DFT results

| compound | method | remark | high-frequency dielectric constant |
|---|---|---|---|
| amorphous gallium tin oxide with Ga:Sn = 1:1 | DD-PBE0 | a learned potential made the glass; not checked against measurements | 3.59 |